ordered As2S0.5Se2.5 in C2/m, monoclinic | GGA-PBEsol | electronic DOS in a window of about ±0.2 eV centered on the Fermi energy: 0.165 states/eV per atom
titanium diboride in R-3m, rhombohedral | GGA-PBEsol | electronic DOS in a window of about ±0.2 eV centered on the Fermi energy: 0.389 states/eV per atom
SnPt6Co in P4/mmm, tetragonal | GGA-PBEsol | electronic DOS in a window of about ±0.2 eV centered on the Fermi energy: 1.127 states/eV per atom | spin polarisation of the electronic states near the Fermi level: -36.06 % | Voigt–Reuss–Hill shear modulus: 75.68 GPa | VRH Young's modulus: 205.8 GPa | c11: 331.0 GPa | c12: 206.8 GPa
CuPd5 in P4/mmm, tetragonal | vdW-DF3-opt1 | electronic DOS in a window of about ±0.2 eV centered on the Fermi energy: 1.817 states/eV per atom
Al2Mn3Si in Cmmm, orthorhombic | LDA | electronic DOS in a window of about ±0.2 eV centered on the Fermi energy: 0.632 states/eV per atom | spin polarisation of the electronic states near the Fermi level: -31.05 % | maximum local spin moment: 2.086 μ_B
Na2Hg2CaBi2 in R-3m, +1% biaxial strain in the (0001) plane | r²SCAN | electronic DOS in a window of about ±0.2 eV centered on the Fermi energy: 0.318 states/eV per atom | E(ε) − E(0): 1.161 meV per atom | average of the two in-plane principal stresses (tension taken as positive): 0.654 GPa
Hg2CdTe3 in P-3m1, trigonal | mBEEF (remark: doubtful) | electronic DOS in a window of about ±0.2 eV centered on the Fermi energy: 0.508 states/eV per atom
TaSiC2 in Pmm2 | LAK | electronic DOS in a window of about ±0.2 eV centered on the Fermi energy: 0.276 states/eV per atom